Simulation summary

adsorbate-free Cu (111) facet, C atom (bonded to H, C and N; 4.3 Å above the adsorbate-free surface's top heavy atom) of intact adsorbed imidazole, adsorbed at a surface density of 1.14 × 10¹⁴ per cm²; RPBE ΔSCF on r2SCAN+rVV10 geometries (remark: its lab check passed, but had no case like this; the hole is probably overscreened in this small cell; a charge-transfer final state, so the main line may lie higher); carbon 1s electron binding energy below the Fermi level after calibration against a single experimental peak: 286.19 eV
amorphous In-Ga-Zn oxide (In:Ga:Zn = 10:1:1), O atom (bonded to 3 In; to 4 In without the defect; 2.19 Å from the defect) at an O vacancy (charge 0; the missing O was bonded to 3 In; nearest metals In at 1.3 Å, In at 1.9 Å, In at 2.5 Å, In at 3.6 Å and In at 3.6 Å); r²SCAN (remark: such values missed their lab check; a learned potential made the glass; includes a lasting rearrangement of the glass); ¹⁷O QCC (C_Q): 5.56 MHz; asymmetry parameter η of the electric field gradient tensor: 0.09
the reaction NO* → N* + O* on Ir(211); harmonic transition-state theory on rev-vdW-DF2 (remark: this method missed its lab check on barriers; a much lower path may exist; no saddle was found on the path); log10(kf/s⁻¹) at 200 °C: 0.9; log10(kf/s⁻¹) at 300 °C: 2.9; log10(kf/s⁻¹) at 400 °C: 4.3; log10 of the reverse rate constant in s⁻¹ at 300 °C, per site at unit coverages: -7.9
amorphous In-Zn oxide (In:Zn = 1:1), O atom (bonded to 2 In and 2 Zn at 1.97 to 2.18 Å), defect-free, quenched sample 1; r²SCAN (remark: such values missed their lab check; a learned potential made the glass); ¹⁷O QCC (C_Q): -1.38 MHz; asymmetry parameter η of the electric field gradient tensor: 0.37
amorphous InGaZnO4 surface at a coverage of 6.9 OH per nm², Si atom (in C3H9Si; bonded to 3 C, and to O of the surface) of the adsorbed product of the step O-H* + SiMe3(NMe2) → O-SiMe3* + HNMe2, adsorbed at a surface density of 0.86 × 10¹⁴ per cm²; PBEsol ΔSCF on r2SCAN+rVV10 geometries (remark: not checked against measurements; one small patch, and a learned potential made the glass; the surface is metastable, as it has a lower form; the product may have lower forms); Si 2p3/2 binding energy shift with respect to Si bound to one N and 3 C in gaseous (dimethylamino)trimethylsilane: -0.77 eV
amorphous oxide with a metal composition of In:Ga:Zn = 1:2:1, O atom (bonded to 2 In and 1 Ga at 1.86 to 2.16 Å), melt-quench model no. 2, without defects; LAK on r2SCAN geometries (remark: such values missed their lab check; a learned potential made the glass); ¹⁷O QCC (C_Q): 4.69 MHz
zinc-blende aluminum phosphide, B replacing P, in the q = -2 charge state; HSE06; B self-force constant (same in all directions): 15.6 eV/Å²
the reaction dmap* → CH3N(CH3)CHCH(CH3)O* + H* on Si-terminated NiSi2(111), dmap: 1-dimethylamino-2-propoxide; harmonic transition-state theory on r2SCAN+rVV10//rev-vdW-DF2 (remark: the same calculation in rev-vdW-DF2 missed its lab check on barriers; the barrier may be too low, as DFT didn't follow the whole path); log10(kf/s⁻¹) at 200 °C: 0.0; log10(kf/s⁻¹) at 300 °C: 2.5; log10(kf/s⁻¹) at 400 °C: 4.3; log10 of the reverse rate constant in s⁻¹ at 300 °C, per site at unit coverages: 5.6